We ran r2SCAN+rVV10 on a surface Hf atom (bonded to 5 O, and to F of the adsorbate; 1.3 Å below the adsorbate-free surface's top heavy atom) beside reacted F2 (split into 2 × F (on Hf)) on OH-terminated amorphous HfO₂ (6.7 OH nm⁻²) (surface concentration Γ = 0.84 nm⁻²) (remark: one small patch, and a learned potential made the glass; other products may be lower) and found that its shortest bond length Hf-O is 1.98 Å, its longest bond length Hf-O is 2.19 Å and its bond length Hf-F (to the adsorbate) is 2.01 Å.